Computed values

* elementary step HCOOH* ⟶ CHOH* + O* on a Ru(10-15) surface precovered with 2,4-dimethylpentadienyl (C7H11) at 1.2 nm⁻², 1.69 nm² cell, dmpd: 2,4-dimethylpentadienyl: rev-vdW-DF2 (remark: this method missed its lab check on clean surfaces' barriers) energy barrier for the surface reaction from the adsorbed initial state 0.82 eV, transition-state energy relative to the separately adsorbed products 1.55 eV
* the reaction HCOOH* → CHOH* + O* on Rh(111) precovered with 1.9 (MeCp) per nm², 1.57 nm² cell: RPBE//rev-vdW-DF2 (remark: the reactant is unbound in this method, so this means little) energy barrier for the surface reaction from the adsorbed initial state 1.10 eV
* MoO2Br2(a) → MoOBr2(a) + O(a) on the Mo(321) surface with a preadsorbed oxygen density of 10.8 atoms/nm², 1.11 nm² cell: RPBE//rev-vdW-DF2 (remark: the layer rearranges into a higher form than its reference, and a lower one may exist; the barrier may be too high, as the path starts above the reactants' lowest state; the saddle has no imaginary mode on a rigid slab; the surface itself rearranges) energy barrier for the surface reaction from the adsorbed initial state 0.88 eV
* MeCpH* → MeCp* + H* on Ir(100), MeCpH: 1-methylcyclopentadiene: RPBE//rev-vdW-DF2 energy barrier for the surface reaction from the adsorbed initial state 0.36 eV, transition-state level on the energy profile, with the gas-phase reactant as zero -1.03 eV